Ti₅Te₄ (space group I4/m)
functional: r²SCAN
density ρ: 5.97 g cm⁻³
energy relative to competing phases: -83 meV/atom
E_coh: 4.40 eV per atom
N(E_F): 0.52 per eV per atom

Zr(0001) on Li2O(110) (antifluorite structure)
functional: r2SCAN+rVV10 with HSE06 band edges
E_c − E_F at the interface: 2.43 eV